Simulation summary

CH₂ICHO/Ru(0001) by rev-vdW-DF2 (remark: some starts fell apart, so it may be short-lived) → shortest bond from adsorbate O to surface Ru 2.19 Å, shortest bond from adsorbate C to surface Ru 2.12 Å, shortest bond from adsorbate I to surface Ru 2.67 Å, O-C bond length within the adsorbate 1.42 Å, longest C-H bond length within the adsorbate 1.11 Å, C-C bond length within the adsorbate 1.50 Å